DFT results

With r2SCAN meta-GGA, we obtain for Ba2RuH6 [Fm-3m] a static dielectric constant for point-charge screening of 10.7.
With r2SCAN meta-GGA, we obtain for NaYO2 (sodium yttrium oxide) [C2/c] a static dielectric constant for point-charge screening of 14.6.